Compound & Symmetry & Theory & Result \\
\hline
AgRuO3 & R-3, No. 148 & r2SCAN meta-GGA & closest Ru–O contact distance 1.94 Å; closest Ag–O contact distance 2.30 Å \\
Sr2HgAs2 & Cmc21 & r2SCAN+rVV10 & closest Hg–As contact distance 2.70 Å; closest Sr–As contact distance 3.05 Å \\
ordered ScHf0.5Zr0.5 & Pmm2, No. 25 & r2SCAN meta-GGA & closest Sc–Zr contact distance 3.08 Å; closest Sc–Hf contact distance 3.12 Å \\
H3PO3 & Pna21, No. 33 & r2SCAN+rVV10 & closest H–O contact distance 1.01 Å; closest H–P contact distance 1.39 Å; closest P–O contact distance 1.50 Å \\
Nb3SI3Br4 & P3m1, No. 156 & r2SCAN+rVV10 & closest Nb–S contact distance 2.39 Å; closest Nb–Br contact distance 2.56 Å; closest Nb–I contact distance 2.88 Å \\
La4IrSn2 & C2/m & r2SCAN meta-GGA & closest La–Ir contact distance 2.74 Å; first-neighbor distance r(Sn–Sn) 3.01 Å \\
KMnPuBr6 & P-31c, No. 163 & r2SCAN+U & closest Mn–Br contact distance 2.72 Å; closest Pu–Br contact distance 2.89 Å; closest K–Br contact distance 3.30 Å \\
CuMg3Sn2S8 & Imm2 & r2SCAN meta-GGA & closest Cu–S contact distance 2.31 Å; closest Mg–S contact distance 2.39 Å; closest Sn–S contact distance 2.50 Å \\
Y2MgAu3Zn4 & P-4m2, No. 115 & r2SCAN meta-GGA & closest Au–Zn contact distance 2.54 Å; closest Mg–Zn contact distance 2.66 Å; closest Y–Au contact distance 3.08 Å \\
Ge2AsTe4 & C2/m, No. 12 & r2SCAN+rVV10 & closest Ge–Te contact distance 2.81 Å; closest As–Te contact distance 2.88 Å \\
FeAlGe & I4mm, No. 107 & r2SCAN meta-GGA & closest Al–Ge contact distance 2.50 Å; closest Fe–Ge contact distance 2.54 Å \\
PrNHCl & P63mc & r2SCAN meta-GGA & closest N–H contact distance 1.03 Å; closest Pr–N contact distance 2.40 Å; closest H–Cl contact distance 2.79 Å \\